amorphous zirconium lanthanum aluminum silicon oxide (Zr0.37La0.31Al0.25Si0.07O1.72)
functional: r2SCAN+rVV10
remark: a learned potential made the glass; this method failed its lab check; its conductivities tend to be low
Allen-Feldman thermal conductivity at 300 K: 0.841 W/(m K)
thermal diffusivity at 300 K: 0.367 mm²/s

amorphous lead bismuth barium oxide (Pb0.5Bi0.3Ba0.2O1.15)
functional: r2SCAN+rVV10
remark: a learned potential made the glass; this method failed its lab check; its conductivities tend to be low
Allen-Feldman thermal conductivity at 300 K: 0.327 W/(m K)
thermal diffusivity at 300 K: 0.195 mm²/s

a-LaZrON (22.6 at.% La, 15 at.% Zr, 59.3 at.% O and 3.1 at.% N)
functional: r2SCAN+rVV10
remark: a learned potential made the glass; this method failed its lab check; its conductivities tend to be low
Allen-Feldman thermal conductivity at 300 K: 0.764 W/(m K)
thermal diffusivity at 300 K: 0.349 mm²/s

a-HfZrAlSiON (24.5 at.% Hf, 6.1 at.% Zr, 3.6 at.% Al, 1.8 at.% Si, 51.1 at.% O and 12.8 at.% N)
functional: r2SCAN+rVV10
remark: a learned potential made the glass; this method failed its lab check; its conductivities tend to be low
Allen-Feldman thermal conductivity at 300 K: 0.814 W/(m K)
thermal diffusivity at 300 K: 0.331 mm²/s

amorphous silicon yttrium potassium calcium oxide (Si0.52Y0.29K0.13Ca0.06O1.6)
functional: r2SCAN+rVV10
remark: a learned potential made the glass; this method failed its lab check; its conductivities tend to be low
Allen-Feldman thermal conductivity at 300 K: 0.662 W/(m K)
thermal diffusivity at 300 K: 0.336 mm²/s

amorphous tantalum yttrium oxide (Ta0.78Y0.22O2.28)
functional: r2SCAN+rVV10
remark: a learned potential made the glass; this method failed its lab check; its conductivities tend to be low
Allen-Feldman thermal conductivity at 300 K: 0.773 W/(m K)
thermal diffusivity at 300 K: 0.327 mm²/s

amorphous In39Sn39Ge22 oxide
functional: r2SCAN+rVV10
remark: a learned potential made the glass; this method failed its lab check; its conductivities tend to be low
Allen-Feldman thermal conductivity at 300 K: 0.742 W/(m K)
thermal diffusivity at 300 K: 0.306 mm²/s

amorphous Si54B36Zn10 oxide
functional: r2SCAN+rVV10
remark: a learned potential made the glass; the cells have voids; this method failed its lab check; its conductivities tend to be low
Allen-Feldman thermal conductivity at 300 K: 0.740 W/(m K)
thermal diffusivity at 300 K: 0.428 mm²/s

amorphous hafnium yttrium oxide (Hf0.9Y0.1O1.95)
functional: r2SCAN+rVV10
remark: a learned potential made the glass; this method failed its lab check; its conductivities tend to be low
Allen-Feldman thermal conductivity at 300 K: 0.883 W/(m K)
thermal diffusivity at 300 K: 0.342 mm²/s

amorphous aluminum zirconium lutetium oxide (Al0.6Zr0.29Lu0.11O1.645)
functional: r2SCAN+rVV10
remark: a learned potential made the glass; this method failed its lab check; its conductivities tend to be low
Allen-Feldman thermal conductivity at 300 K: 1.05 W/(m K)
thermal diffusivity at 300 K: 0.428 mm²/s

amorphous Sb60Se40
functional: r2SCAN+rVV10
remark: a learned potential made the glass; this method failed its lab check; its conductivities tend to be low
Allen-Feldman thermal conductivity at 300 K: 0.181 W/(m K)
thermal diffusivity at 300 K: 0.137 mm²/s

amorphous lutetium tantalum oxide (Lu0.5Ta0.5O2)
functional: r2SCAN+rVV10
remark: a learned potential made the glass; this method failed its lab check; its conductivities tend to be low
Allen-Feldman thermal conductivity at 300 K: 0.667 W/(m K)
thermal diffusivity at 300 K: 0.286 mm²/s

a-Si0.443C0.139N0.418:H (21 at.% H, 2.658 g/cm3)
functional: r2SCAN+rVV10
remark: a learned potential made the glass; this method failed its lab check; its conductivities tend to be low
Allen-Feldman thermal conductivity at 300 K: 1.15 W/(m K)
thermal diffusivity at 300 K: 0.558 mm²/s

amorphous silicon barium zirconium oxide (Si0.58Ba0.26Zr0.16O1.74)
functional: r2SCAN+rVV10
remark: a learned potential made the glass; this method failed its lab check; its conductivities tend to be low
Allen-Feldman thermal conductivity at 300 K: 0.552 W/(m K)
thermal diffusivity at 300 K: 0.301 mm²/s

a-Si:H (10 at.% H, 2.199 g/cm3)
functional: r2SCAN+rVV10
remark: a learned potential made the glass; this method failed its lab check; its conductivities tend to be low
Allen-Feldman thermal conductivity at 300 K: 0.653 W/(m K)
thermal diffusivity at 300 K: 0.393 mm²/s

amorphous aluminum silicon oxide (Al0.9Si0.1O1.55)
functional: r2SCAN+rVV10
remark: a learned potential made the glass; this method failed its lab check; its conductivities tend to be low
Allen-Feldman thermal conductivity at 300 K: 1.49 W/(m K)
thermal diffusivity at 300 K: 0.612 mm²/s

a-ITO (In:Sn = 92:8)
functional: r2SCAN+rVV10
remark: a learned potential made the glass; this method failed its lab check; its conductivities tend to be low
Allen-Feldman thermal conductivity at 300 K: 0.818 W/(m K)
thermal diffusivity at 300 K: 0.329 mm²/s

a-SiZrSrMgON (23.2 at.% Si, 9.5 at.% Zr, 6.6 at.% Sr, 2.1 at.% Mg, 26.9 at.% O and 31.6 at.% N)
functional: r2SCAN+rVV10
remark: a learned potential made the glass; this method failed its lab check; its conductivities tend to be low
Allen-Feldman thermal conductivity at 300 K: 0.798 W/(m K)
thermal diffusivity at 300 K: 0.388 mm²/s

amorphous gallium zirconium oxide (Ga0.83Zr0.17O1.585)
functional: r2SCAN+rVV10
remark: a learned potential made the glass; this method failed its lab check; its conductivities tend to be low
Allen-Feldman thermal conductivity at 300 K: 0.940 W/(m K)
thermal diffusivity at 300 K: 0.368 mm²/s

amorphous Al56Zr39Hf5 oxide
functional: r2SCAN+rVV10
remark: a learned potential made the glass; this method failed its lab check; its conductivities tend to be low
Allen-Feldman thermal conductivity at 300 K: 1.06 W/(m K)
thermal diffusivity at 300 K: 0.429 mm²/s

amorphous silicon calcium aluminum oxide (Si0.36Ca0.35Al0.29O1.505)
functional: r2SCAN+rVV10
remark: a learned potential made the glass; this method failed its lab check; its conductivities tend to be low
Allen-Feldman thermal conductivity at 300 K: 0.931 W/(m K)
thermal diffusivity at 300 K: 0.444 mm²/s

amorphous aluminum hafnium strontium oxide (Al0.55Hf0.4Sr0.05O1.675)
functional: r2SCAN+rVV10
remark: a learned potential made the glass; this method failed its lab check; its conductivities tend to be low
Allen-Feldman thermal conductivity at 300 K: 0.885 W/(m K)
thermal diffusivity at 300 K: 0.360 mm²/s

amorphous Hf74Sc26 oxide
functional: r2SCAN+rVV10
remark: a learned potential made the glass; this method failed its lab check; its conductivities tend to be low
Allen-Feldman thermal conductivity at 300 K: 0.858 W/(m K)
thermal diffusivity at 300 K: 0.336 mm²/s

amorphous boron silicon phosphorus oxide (B0.45Si0.32P0.23O1.89)
functional: r2SCAN+rVV10
remark: a learned potential made the glass; the cells have voids; this method failed its lab check; its conductivities tend to be low
Allen-Feldman thermal conductivity at 300 K: 0.712 W/(m K)
thermal diffusivity at 300 K: 0.417 mm²/s

a-HfSiON (29.7 at.% Hf, 4.4 at.% Si, 61.3 at.% O and 4.6 at.% N)
functional: r2SCAN+rVV10
remark: a learned potential made the glass; this method failed its lab check; its conductivities tend to be low
Allen-Feldman thermal conductivity at 300 K: 0.781 W/(m K)
thermal diffusivity at 300 K: 0.316 mm²/s

non-crystalline Ti₀.₇₉La₀.₁₃Nb₀.₀₈O₁.₉₈
functional: r2SCAN+rVV10
remark: a learned potential made the glass; this method failed its lab check; its conductivities tend to be low
Allen-Feldman thermal conductivity at 300 K: 1.07 W/(m K)
thermal diffusivity at 300 K: 0.417 mm²/s

amorphous B60N40 at 2.518 g/cm³
functional: r2SCAN+rVV10
remark: a learned potential made the glass; this method failed its lab check; its conductivities tend to be low
Allen-Feldman thermal conductivity at 300 K: 1.73 W/(m K)
thermal diffusivity at 300 K: 0.776 mm²/s

a-SiC1.156N0.969 (2.604 g/cm3)
functional: r2SCAN+rVV10
remark: a learned potential made the glass; this method failed its lab check; its conductivities tend to be low
Allen-Feldman thermal conductivity at 300 K: 1.24 W/(m K)
thermal diffusivity at 300 K: 0.645 mm²/s

a-Te-Ge-Si (36 at.% Ge and 27 at.% Si, balance Te)
functional: r2SCAN+rVV10
remark: a learned potential made the glass; this method failed its lab check; its conductivities tend to be low
Allen-Feldman thermal conductivity at 300 K: 0.181 W/(m K)
thermal diffusivity at 300 K: 0.134 mm²/s

a-ZTO (Sn:Zn = 79:21)
functional: r2SCAN+rVV10
remark: a learned potential made the glass; this method failed its lab check; its conductivities tend to be low
Allen-Feldman thermal conductivity at 300 K: 0.794 W/(m K)
thermal diffusivity at 300 K: 0.321 mm²/s

an amorphous solid of 38.7% Si3N4, 61.3% AlN by moles
functional: r2SCAN+rVV10
remark: a learned potential made the glass; this method failed its lab check; its conductivities tend to be low
Allen-Feldman thermal conductivity at 300 K: 1.46 W/(m K)
thermal diffusivity at 300 K: 0.670 mm²/s

amorphous lanthanum hafnium oxide (La0.53Hf0.47O1.735)
functional: r2SCAN+rVV10
remark: a learned potential made the glass; this method failed its lab check; its conductivities tend to be low
Allen-Feldman thermal conductivity at 300 K: 0.720 W/(m K)
thermal diffusivity at 300 K: 0.325 mm²/s